Simulation summary

TlCr3V2S8 [Cm] / r²SCAN / spin polarisation of the current along its most favourable direction: 0.0 % / maximal altermagnetic spin-splitting energy: 0.00 eV / average altermagnetic spin splitting: 0.000 eV
ZrFeCl₆ [P-31c] / r2SCAN+U+rVV10 / spin polarisation of the current along its most favourable direction: 0.0 % / maximal altermagnetic spin-splitting energy: 0.00 eV / average altermagnetic spin splitting: 0.000 eV